Calculated properties

crystal; symmetry; case; functional; remark; electron effective mass [m_0]; lab value
C14H8Se2; #14; +2% isotropic strain within the (100) plane; LDA; -; 2.26; -
C8H6Te2; P21/c; -; rVV10; doubtful; 1.94; -
PbCO3; #59; -; LDA; -; 1.44; -
Cd3Zn2Se3Te2; #8; -0.75% [100] uniaxial strain; r²SCAN; -; 0.10; -
K2CaCl4 (potassium calcium chloride); #139; -; MS-B86bl; -; 0.50; -
anatase TiO2; -; sheared by +3.38% between the [001] and [100] axes; r²SCAN; -; 0.63; unstrained TiO2 (anatase, I41/amd): electron mass = 1 m_e (approximate)
post-perovskite MgGeO3; #63; +1% (001) biaxial strain, out-of-plane dimension fixed; PBEsol; -; 0.27; -
C6H8B2O4; #2; -1.2% isotropic strain within the (010) plane; rVV10; -; 1.68; -
GeH2Br2; #12; -; MS2; -; 0.43; -
wolframite InTaO4; -; -3% [100] uniaxial strain; PBEsol; -; 1.04; -
NaAlTe2 (sodium aluminum telluride); #122; -; r²SCAN; -; 0.23; -
YSc2Ga2N5 (yttrium scandium gallium nitride); #139; -; r²SCAN; doubtful; 0.43; -
C4H5IN2O; P-1; -1.5% biaxial strain in the (010) plane; r2SCAN+D3(BJ); doubtful; 1.46; -
ZrSnSe2S2; #81; +2.4% isotropic strain within the (110) plane; GLLB-SC; -; 0.63; -
Ga4TeS3; #6; -; r2SCAN+D3(BJ); doubtful; 0.26; -
C4H8N10O8; P-1; +3% biaxial strain in the (001) plane, other dimensions held; rVV10; doubtful; 5.95; -
B2 SrTe; -; at p = 2 GPa; HSE06; -; 0.35; -
GaAl2As3; P3m1; -; MGGAC; -; 0.34; -
Bi2InS4I; C2/m; -; LDA; -; 0.34; -
S; P-1; at 1.5 GPa; r2SCAN+D3(BJ); doubtful; 1.01; -
intermetallic Zr2Pt2GaBi; #122; -1% isotropic strain within the (110) plane; HSE06; -; 0.73; -
C7H6N4S3; #2; -; r2SCAN+D3(BJ); doubtful: the cell isn't fully relaxed; 2.57; -
CsSrCO3F; #187; -2% isotropic strain within the (11-20) plane; GLLB-SC; -; 0.55; -
C2H6Cl5TaTe; Cmc21; at 4 GPa; rVV10; doubtful; 2.76; -